Simulation summary

gas-phase dissociation pyrazine → C4H3N2 (SMILES [c]1cnccn1) + H by ωB97M-V//ωB97X-D3(BJ) (remark: not checked against measurements) -> bond cleavage energy at 0 K 4.62 eV
reaction BCl2(NH3)(g) → BCl(NH3)(g) + Cl(g) by ωB97M-V//ωB97X-D3(BJ) (remark: not checked against measurements) -> bond cleavage energy at 0 K 4.24 eV
gas-phase dissociation InH2(OMe) → InH2 + OCH3 by PBE0-D3(BJ)//ωB97X-D3(BJ) (remark: not checked against measurements) -> bond cleavage energy at 0 K 3.12 eV
the gas-phase dissociation InBrI → InBr + I by PBE0-D3(BJ)//ωB97X-D3(BJ) (remark: not checked against measurements) -> bond cleavage energy at 0 K 1.02 eV
gas-phase dissociation TeH(SMe) → Te(SMe) + H by B2GP-PLYP-D3(BJ)//ωB97X-D3(BJ) (remark: not checked against measurements) -> bond cleavage energy at 0 K 2.44 eV
the gas-phase dissociation SnMe3(SiCl3) → SnMe3 + SiCl3 by r2SCAN-D4//ωB97X-D3(BJ) (remark: not checked against measurements) -> bond cleavage energy at 0 K 2.77 eV
reaction H2O(g) → OH(g) + H(g) by CCSD(T)//ωB97X-D3(BJ) (remark: not checked against measurements) -> bond cleavage energy at 0 K 5.04 eV
reaction MoF3Cl(g) → MoF2Cl(g) + F(g) by B2GP-PLYP-D3(BJ)//ωB97X-D3(BJ) (remark: not checked against measurements) -> bond cleavage energy at 0 K 4.57 eV